Simulation summary

compound & system & functional & remark & mean initial-state Ga 1s binding-energy shift (of the 15 bonded to 4 O, relative to the mean of all) [eV] & mean initial-state Ga 1s binding-energy shift (of the 6 bonded to 5 O, relative to the mean of all) [eV] \\
\hline
non-crystalline In–Ga–Zn oxide with [In]:[Ga]:[Zn] = 1:3:6 & 21 Ga atoms, sample 5, generated by quenching, no defect introduced & r²SCAN & not checked against measurements; a learned potential made the glass & 0.06 & -0.15 \\